Calculated properties

KBiZr2O6 [Fm-3m, #225]; LDA (remark: doubtful); hole mass (harmonic mean over directions) 1.519 m_e
Cd2Mn2O7 [Fd-3m, #227]; MACE-MPA-0 (machine-learned potential); volume 11.4 Å³/atom
L10 NiFe; LDA; lowest optical phonon at the zone centre (negative if imaginary) 213.9 cm⁻¹
HfSSe [P2/m], +1% uniaxial strain along [001], other dimensions held; GW (G0W0@LDA); computed smallest direct gap 1.196 eV
ordered CoGe0.25Si0.75 [R3, #146]; PW91 (remark: doubtful: it includes the strain energy of another functional's geometry); formation energy -0.42 eV/atom
fluorite-type cobalt disilicide, -1.5% biaxial strain in the (111) plane; GFN1-xTB (tight binding) (remark: without LO-TO splitting); highest zone-center phonon frequency 349 cm-1
ordered CuGa0.5In0.5Se2 [I-4, #82], -1.2% biaxial strain in the (001) plane; PBE (remark: doubtful: it includes the strain energy of another functional's geometry); energy relative to the unstrained cell 7.025 meV/atom
Ta2O5 [Pmmn], -1.5% uniaxial strain along [001]; revPBE; mean electron effective mass 0.40 m_e
SrHfCO [R3m, #160], -1.6% biaxial strain in the (0001) plane; PET-OMat-S (machine-learned potential); energy relative to the unstrained cell 7.296 meV/atom; mean in-plane stress, positive in tension -5.021 GPa
CoFe4 [Fmmm]; PBEsol; volume 10.9 Å³/atom
TaHfC2 [P-6m2, #187]; PET-OMat-S (machine-learned potential); bulk modulus 218 GPa
ordered Hf0.2Zr0.8O2 [R-3m, #166], at 20 GPa; HSEsol; computed smallest direct gap 5.548 eV